formula	symmetry	case	theory	vacuum work function [eV]
ScTiP	Pnma	(101) surface	r²SCAN	3.42
Hf4NiGe4	Pnma	(021) surface, no spin	PBEsol	4.01